Calculated properties

1. Pca2₁ HfO2 with 18.8% In on cation sites, compensated by vacancies on 4.69% of O sites, stress-free, one quasi-random Hf26In6O61 cell: r2SCAN+rVV10 ε_r^S (static, mean) 23.1, static dielectric tensor component ε_11 at fixed strain, with 1 along the long axis a 19.7, constant-strain static dielectric constant, b-axis component 22.4, polar-axis (c) static dielectric constant, strain-clamped 27.2
2. perovskite BaTiO3 with 1 Ti replaced by Si in a supercell of 8 formula units, stress-free, space group Cm, pseudocubic axes a ≤ b ≤ c, single domain at 0 K and fixed strain: r2SCAN+rVV10 with PBEsol's Born charges and ε∞ (remark: this method missed its lab check; functionals give different space groups; the cell is polar, so this may be a frozen ferroelectric's response) mean zero-frequency dielectric permittivity ε(0) 97.3, static dielectric constant along a 135, static permittivity ε_b 135, zero-frequency relative permittivity for E ∥ c 21.4
3. monoclinic (P21/c) HfO2 with Zr on 75% of the cation sites, with the dopants filling adjacent cation planes in turn, normal to the polar phase's c axis, stress-free, Zr24Hf8O64 cell: PBEsol ε_r^S (static, mean) 20.0, lowest principal static κ at fixed strain 16.4, intermediate principal value of the clamped static dielectric tensor 20.8, highest principal static k value at fixed strain 22.9
4. Mg-doped monoclinic Hf0.5Zr0.5O2 (P21/c) with Mg on 3.12% of cation sites and charge-compensating vacancies on 1.56% of O sites, clamped to the polar phase's (111) plane at +1% biaxial strain, in its own lowest orientation, one quasi-random Zr16Hf15MgO63 cell: LDA (remark: not checked against measurements) ε_r^S (static, mean) 19.3, clamped static out-of-plane κ for a long axis about 55° and a 2-fold axis about 55° to the film normal, the normal lying in the obtuse angle 20.6, average ion-clamped dielectric constant ε_∞ 5.26, lowest principal static κ at fixed strain 17.1, intermediate principal value of the clamped static dielectric tensor 19.7, highest principal static k value at fixed strain 21.1
5. t-phase ZrO2 (space group P42/nmc), clamped to the polar phase's (011) plane at 0% biaxial strain, in its own lowest orientation: r2SCAN+rVV10 (remark: this method missed its lab check) ε_r^S (static, mean) 53.2, ε_⊥ at constant strain (4-fold axis in-plane) 72.6, lowest principal static κ at fixed strain 17.8, intermediate principal value of the clamped static dielectric tensor 69.1, highest principal static k value at fixed strain 72.6
6. tetragonal (P42/nmc) ZrO2 with B on 6.25% of the cation sites and compensating vacancies on 1.56% of the O sites, stress-free, one quasi-random Zr30B2O63 cell: LDA (remark: the same calculation in r2SCAN+rVV10 missed its lab check; the tetragonal cell is distorted, and is tetragonal only on average) ε_r^S (static, mean) 33.1, lowest principal static κ at fixed strain 27.4, intermediate principal value of the clamped static dielectric tensor 32.8, highest principal static k value at fixed strain 39.0
7. t-HfO2 (space group P42/nmc) co-doped with 6.25% Al and 3.12% Si on cation sites plus 1.56% compensating V_O per O site, stress-free, one quasi-random Hf29Al2SiO63 cell: r2SCAN (remark: the same calculation in r2SCAN+rVV10 missed its lab check; the tetragonal cell is distorted, and is tetragonal only on average) ε_r^S (static, mean) 29.4, lowest principal static κ at fixed strain 18.9, intermediate principal value of the clamped static dielectric tensor 32.5, highest principal static k value at fixed strain 36.9
8. Hf0.5Zr0.5O2 with the monoclinic P21/c structure and 6.25% cationic substitution by Sn, stress-free, one quasi-random Hf15Zr15Sn2O64 cell: HSE06 ε_r^S (static, mean) 18.2, lowest principal static κ at fixed strain 15.2, intermediate principal value of the clamped static dielectric tensor 18.7, highest principal static k value at fixed strain 20.6
9. anatase TiO2 supercell of 8 formula units with 2 Sc and 2 Sb substituting for Ti, lowest arrangement found, stress-free, space group P2221, the ideal anatase cell's axes a ≤ b, single domain at 0 K and fixed strain: r2SCAN+rVV10 with PBEsol's Born charges and ε∞ (remark: this method missed its lab check) mean zero-frequency dielectric permittivity ε(0) 19.0, static dielectric constant along a 19.7, static permittivity ε_b 19.7, zero-frequency relative permittivity for E ∥ c 17.6
10. rutile TiO2 with 1 Hf for Ti in 8 formula units, (110) film at +2% biaxial strain, space group Cm, the ideal rutile cell's axes a ≤ b, single domain at 0 K and fixed strain: LDA (remark: the same calculation in r2SCAN+rVV10 missed its lab check; functionals disagree on whether it's polar; for one orientation of the dopants; the cell is polar, so this may be a frozen ferroelectric's response; its symmetry isn't settled; undoped rutile TiO2 comes out much too soft) mean zero-frequency dielectric permittivity ε(0) 1080, static ε_r perpendicular to the film surface 88.3, static dielectric constant along a 384, static permittivity ε_b 384, zero-frequency relative permittivity for E ∥ c 2490
11. Bi-doped monoclinic ZrO2 (P21/c) with Bi on 6.25% of cation sites and charge-compensating vacancies on 1.56% of O sites, stress-free, one quasi-random Zr30Bi2O63 cell: HSE06 ε_r^S (static, mean) 20.3, lowest principal static κ at fixed strain 17.3, intermediate principal value of the clamped static dielectric tensor 21.2, highest principal static k value at fixed strain 22.3
12. Ge-alloyed polar Pca2₁ Hf0.5Zr0.5O2 with Ge on 6.25% of cation sites, (001) film at -1% biaxial strain, one quasi-random Hf15Zr15Ge2O64 cell: r2SCAN (remark: not checked against measurements) ε_r^S (static, mean) 23.9, low-frequency dielectric constant along the growth direction at constant strain 26.9, average ion-clamped dielectric constant ε_∞ 4.83, static dielectric tensor component ε_11 at fixed strain, with 1 along the long axis a 19.3, constant-strain static dielectric constant, b-axis component 25.6, polar-axis (c) static dielectric constant, strain-clamped 26.9
13. tetragonal P42/nmc Hf0.5Zr0.5O2 with Al substituting 6.25% of the cation sites and charge-compensating vacancies on 1.56% of the O sites, clamped to the polar phase's (001) plane at -1% biaxial strain, in its own lowest orientation, one quasi-random Hf15Zr15Al2O63 cell: r2SCAN (remark: the same calculation in r2SCAN+rVV10 missed its lab check; the tetragonal cell is distorted, and is tetragonal only on average; functionals disagree widely) ε_r^S (static, mean) 35.0, ε_⊥ at constant strain (4-fold axis in-plane) 44.9, lowest principal static κ at fixed strain 18.4, intermediate principal value of the clamped static dielectric tensor 41.3, highest principal static k value at fixed strain 45.2
14. indium and niobium co-doped ZrO2, monoclinic P21/c polymorph, 3.12% and 3.12% of cation sites respectively, stress-free, one quasi-random Zr30InNbO64 cell: HSE06 ε_r^S (static, mean) 19.6, lowest principal static κ at fixed strain 16.4, intermediate principal value of the clamped static dielectric tensor 20.4, highest principal static k value at fixed strain 22.2
15. polar orthorhombic (Pca21) Hf0.5Zr0.5O2 with Ba on 3.12% of the cation sites and compensating vacancies on 1.56% of the O sites, (001) film at +1% biaxial strain, one quasi-random Zr16Hf15BaO63 cell: LDA (remark: not checked against measurements) ε_r^S (static, mean) 24.1, low-frequency dielectric constant along the growth direction at constant strain 24.9, average ion-clamped dielectric constant ε_∞ 5.31, static dielectric tensor component ε_11 at fixed strain, with 1 along the long axis a 21.4, constant-strain static dielectric constant, b-axis component 26.1, polar-axis (c) static dielectric constant, strain-clamped 24.9
16. Sr-doped monoclinic ZrO2 (P21/c) with Sr on 3.12% of cation sites and charge-compensating vacancies on 1.56% of O sites, clamped to the polar phase's (111) plane at +3% biaxial strain, in its own lowest orientation, one quasi-random Zr31SrO63 cell: r2SCAN (remark: not checked against measurements) ε_r^S (static, mean) 21.9, clamped static out-of-plane κ for a long axis about 55° and a 2-fold axis about 55° to the film normal, the normal lying in the obtuse angle 22.4, average ion-clamped dielectric constant ε_∞ 4.91, lowest principal static κ at fixed strain 18.0, intermediate principal value of the clamped static dielectric tensor 23.0, highest principal static k value at fixed strain 24.7
17. Al-doped t-Hf0.5Zr0.5O2 (P42/nmc) with 6.25% cation substitution, 1.56% charge-compensating and 1.56% uncompensated O vacancies per O site, stress-free, one quasi-random Hf15Zr15Al2O62 cell: HSE06 (remark: the same calculation in r2SCAN+rVV10 missed its lab check; the tetragonal cell is distorted, and is tetragonal only on average; the cell is held, and may deform if free; linear only in small fields; functionals disagree widely) ε_r^S (static, mean) 43.0, lowest principal static κ at fixed strain 19.4, intermediate principal value of the clamped static dielectric tensor 47.1, highest principal static k value at fixed strain 62.5
18. rutile-based superlattice of TiO2 and SnO2 layered parallel to the (001) plane, 3 and 3 cation planes in turn, stress-free, space group Amm2, the ideal rutile cell's axes a ≤ b, single domain at 0 K and fixed strain: PBEsol (remark: the same calculation in r2SCAN+rVV10 missed its lab check; the cell is polar, so this may be a frozen ferroelectric's response; undoped rutile TiO2 comes out much too soft) mean zero-frequency dielectric permittivity ε(0) 63.2, static dielectric constant perpendicular to the layers 25.7, static dielectric constant along a 81.9, static permittivity ε_b 81.9, zero-frequency relative permittivity for E ∥ c 25.7
19. tetragonal P42/nmc ZrO2 with Y substituting 6.25% of the cation sites and charge-compensating vacancies on 1.56% of the O sites, clamped to the polar phase's (111) plane at +1% biaxial strain, in its own lowest orientation, one quasi-random Zr30Y2O63 cell: LDA (remark: the same calculation in r2SCAN+rVV10 missed its lab check) ε_r^S (static, mean) 37.9, out-of-plane static dielectric constant (constant strain, fourfold axis ~55° from the surface normal) 30.5, lowest principal static κ at fixed strain 21.9, intermediate principal value of the clamped static dielectric tensor 39.2, highest principal static k value at fixed strain 52.6
20. tetragonal (P42/nmc) Hf0.5Zr0.5O2 with Ga on 6.25% of the cation sites and compensating vacancies on 1.56% of the O sites, clamped to the polar phase's (111) plane at -1% biaxial strain, in its own lowest orientation, one quasi-random Hf15Zr15Ga2O63 cell: LDA (remark: the same calculation in r2SCAN+rVV10 missed its lab check; the tetragonal cell is distorted, and is tetragonal only on average) ε_r^S (static, mean) 37.5, out-of-plane static dielectric constant (constant strain, fourfold axis ~55° from the surface normal) 39.3, lowest principal static κ at fixed strain 20.1, intermediate principal value of the clamped static dielectric tensor 45.0, highest principal static k value at fixed strain 47.4
21. HfO2 with the monoclinic P21/c structure and 6.25% cationic substitution by Ce, stress-free, one quasi-random Hf30Ce2O64 cell: PBEsol ε_r^S (static, mean) 19.2, lowest principal static κ at fixed strain 16.0, intermediate principal value of the clamped static dielectric tensor 19.7, highest principal static k value at fixed strain 21.8
22. m-Hf0.5Zr0.5O2 (P21/c), clamped to the polar phase's (001) plane at +3% biaxial strain, in its own lowest orientation, one quasi-random Hf16Zr16O64 cell: LDA (remark: not checked against measurements) ε_r^S (static, mean) 18.7, clamped static ε_⊥ with the long axis and the twofold axis in-plane 20.9, average ion-clamped dielectric constant ε_∞ 5.12, lowest principal static κ at fixed strain 15.9, intermediate principal value of the clamped static dielectric tensor 19.4, highest principal static k value at fixed strain 21.0
23. Pca2₁ ZrO2 with Sr on 3.12% and W on 3.12% of the cation sites, stress-free, one quasi-random Zr30SrWO64 cell: HSE06 ε_r^S (static, mean) 27.0, static dielectric tensor component ε_11 at fixed strain, with 1 along the long axis a 21.8, constant-strain static dielectric constant, b-axis component 29.1, polar-axis (c) static dielectric constant, strain-clamped 29.9
24. polar orthorhombic (Pca21) ZrO2 with Cr on 12.5% of the cation sites and compensating vacancies on 3.12% of the O sites, stress-free, one quasi-random Zr28Cr4O62 cell: PBEsol ε_r^S (static, mean) 26.0, static dielectric tensor component ε_11 at fixed strain, with 1 along the long axis a 22.9, constant-strain static dielectric constant, b-axis component 26.7, polar-axis (c) static dielectric constant, strain-clamped 28.4
25. anatase TiO2 with 7 Sn for Ti in 8 formula units, one quasi-random cell, stress-free, space group P-42m, the ideal anatase cell's axes a ≤ b, single domain at 0 K and fixed strain: r2SCAN+rVV10 with PBEsol's Born charges and ε∞ (remark: this method missed its lab check) mean zero-frequency dielectric permittivity ε(0) 11.2, static dielectric constant along a 12.0, static permittivity ε_b 12.0, zero-frequency relative permittivity for E ∥ c 9.49
26. Pca2₁ Hf0.5Zr0.5O2 with 12.5% Ga on cation sites, compensated by vacancies on 3.12% of O sites, (111) film at 0% biaxial strain, one quasi-random Hf14Zr14Ga4O62 cell: r2SCAN (remark: not checked against measurements; the polar phase is strongly distorted) ε_r^S (static, mean) 24.4, low-frequency dielectric constant along the growth direction at constant strain 26.2, average ion-clamped dielectric constant ε_∞ 4.70, static dielectric tensor component ε_11 at fixed strain, with 1 along the long axis a 20.1, constant-strain static dielectric constant, b-axis component 25.1, polar-axis (c) static dielectric constant, strain-clamped 28.2
27. tetragonal (P42/nmc) HfO2 with Ba on 3.12% of the cation sites and compensating vacancies on 1.56% of the O sites, clamped to the polar phase's (001) plane at +2% biaxial strain, in its own lowest orientation, one quasi-random Hf31BaO63 cell: PBEsol (remark: the same calculation in r2SCAN+rVV10 missed its lab check; the tetragonal cell is distorted, and is tetragonal only on average) ε_r^S (static, mean) 38.7, ε_⊥ at constant strain (4-fold axis in-plane) 35.4, lowest principal static κ at fixed strain 25.3, intermediate principal value of the clamped static dielectric tensor 32.3, highest principal static k value at fixed strain 58.7
28. rutile-phase TiO2, (001) film clamped to the lattice of WO2, space group I-4, the ideal rutile cell's axes a ≤ b, single domain at 0 K and fixed strain: PBEsol (remark: the same calculation in r2SCAN+rVV10 missed its lab check; undoped rutile TiO2 comes out much too soft) mean zero-frequency dielectric permittivity ε(0) 47.0, static ε_r perpendicular to the film surface 72.7, static dielectric constant along a 34.1, static permittivity ε_b 34.1, zero-frequency relative permittivity for E ∥ c 72.7
29. Hf0.5Zr0.5O2 with the monoclinic P21/c structure and 6.25% cationic substitution by Ce, clamped to the polar phase's (111) plane at +2% biaxial strain, in its own lowest orientation, one quasi-random Hf15Zr15Ce2O64 cell: PBEsol (remark: not checked against measurements) ε_r^S (static, mean) 21.8, clamped static out-of-plane κ for a long axis about 55° and a 2-fold axis about 55° to the film normal, the normal lying in the obtuse angle 22.5, average ion-clamped dielectric constant ε_∞ 5.46, lowest principal static κ at fixed strain 18.4, intermediate principal value of the clamped static dielectric tensor 22.9, highest principal static k value at fixed strain 24.1
30. polar orthorhombic (Pca21) HfO2, (011) film at -1% biaxial strain: r2SCAN (remark: not checked against measurements) ε_r^S (static, mean) 20.9, low-frequency dielectric constant along the growth direction at constant strain 22.5, average ion-clamped dielectric constant ε_∞ 4.72, static dielectric tensor component ε_11 at fixed strain, with 1 along the long axis a 18.5, constant-strain static dielectric constant, b-axis component 23.1, polar-axis (c) static dielectric constant, strain-clamped 21.1
31. monoclinic (P21/c) ZrO2 with Sc on 6.25% of the cation sites and Mo on 3.12% of the cation sites, stress-free, one quasi-random Zr29Sc2MoO64 cell: r2SCAN+rVV10 ε_r^S (static, mean) 20.4, lowest principal static κ at fixed strain 16.3, intermediate principal value of the clamped static dielectric tensor 21.4, highest principal static k value at fixed strain 23.4
32. P42/nmc tetragonal Hf0.5Zr0.5O2 containing 3.12% germanium on the metal sites, stress-free, one quasi-random Zr16Hf15GeO64 cell: LDA (remark: the same calculation in r2SCAN+rVV10 missed its lab check; functionals disagree widely) ε_r^S (static, mean) 38.0, lowest principal static κ at fixed strain 21.3, intermediate principal value of the clamped static dielectric tensor 45.0, highest principal static k value at fixed strain 47.6